Calculated properties

* otherwise H-passivated Si(001)-2×1 surface, reaction CH3* + H* → CH4(g) (recombinative desorption) at the two atoms of one dimer (Si-CH3 and Si-H), 2.36 nm² cell: transition-state theory on r2SCAN+rVV10 (remark: this method missed its lab check on barriers) common logarithm of the reaction rate constant over the barrier (s⁻¹) at T = 400 °C -7.9, common logarithm of the reaction rate constant over the barrier (s⁻¹) at T = 600 °C -3.0, common logarithm of the reaction rate constant over the barrier (s⁻¹) at T = 800 °C 0.1, common logarithm of the reaction rate constant over the barrier (s⁻¹) at T = 1000 °C 2.3
* silanol-terminated SiO₂(101) in the α-cristobalite structure, αOH = 4.9 OH/nm² (single silanols only), reaction O-SiMe3* + ZrCl4 → O-ZrCl3* + SiMe3Cl (inhibitor's displacement; following O-H* + SiMe3(NMe2) → O-SiMe3* + HNMe2; the grafted Si is bonded to one O of the surface), 1.63 nm² cell: transition-state theory on rev-vdW-DF2//r2SCAN+rVV10 (remark: not checked against measurements; a higher saddle may lie on the way) log k (base 10, s⁻¹) referenced to the adsorbed state, T = 300 °C -3.6, log k (base 10, s⁻¹) referenced to the adsorbed state, T = 400 °C -1.5
* Si(110):H, reaction H* + H* → H2(g) (recombinative desorption) at two top atoms that surface each other across a trough (Ge-H and Ge-H), 1.25 nm² cell: transition-state theory on RPBE//r2SCAN+rVV10 (remark: r2SCAN+rVV10 missed its lab check on barriers) common logarithm of the reaction rate constant over the barrier (s⁻¹) at T = 400 °C 2.1, common logarithm of the reaction rate constant over the barrier (s⁻¹) at T = 600 °C 5.0, common logarithm of the reaction rate constant over the barrier (s⁻¹) at T = 800 °C 6.8, common logarithm of the reaction rate constant over the barrier (s⁻¹) at T = 1000 °C 8.1
* otherwise H-passivated Ge(001)-2×1 surface, reaction Br* + H* → HBr(g) (recombinative desorption) at the two atoms of one dimer (Ge-Br and Ge-H), 2.56 nm² cell: transition-state theory on rev-vdW-DF2//r2SCAN+rVV10 (remark: r2SCAN+rVV10 missed its lab check on barriers; the products lie above the transition state; the saddle may be that of another motion) common logarithm of the reaction rate constant over the barrier (s⁻¹) at T = 300 °C 0.3, common logarithm of the reaction rate constant over the barrier (s⁻¹) at T = 400 °C 2.4, common logarithm of the reaction rate constant over the barrier (s⁻¹) at T = 500 °C 3.9
* α-AlF₃(011̄2) at the hexacoordinated surface site, ligand transfer F* + BCl3 → Cl* + BFCl2, which hands Cl to a top Al atom (originally bonded to 6 F), 1.92 nm² cell: transition-state theory on ωB97M-V//r2SCAN+rVV10 (remark: r2SCAN+rVV10 missed its lab check on barriers; a lower path may exist; a more strongly bound state lies off this path) common logarithm of the elementary-step rate constant in s⁻¹ at 150 °C, referenced to the adsorbed state 2.9, common logarithm of the elementary-step rate constant in s⁻¹ at 250 °C, referenced to the adsorbed state 4.7, common logarithm of the elementary-step rate constant in s⁻¹ at 350 °C, referenced to the adsorbed state 6.0